First-principles data

Q: What does GGA-PBEsol give for ScPtP (scandium platinum phosphide) (P-6m2)?
A: The formation enthalpy is -1.26 eV/atom.

Task: estimate the r²SCAN result for Zn4TaNbN6 (zinc tantalum niobium nitride) (Cm).
Answer: CBM effective mass 0.75 m0

Task: estimate the GGA-PBEsol result for InAlO3 (indium aluminum oxide) (R3c) (constrained to the BiAlO3 lattice).
Answer: calculated band gap 1.89 eV

Task: estimate the evGW@r2SCAN result for YSc2Cu3O6 (C2/m).
Answer: calculated band gap 4.24 eV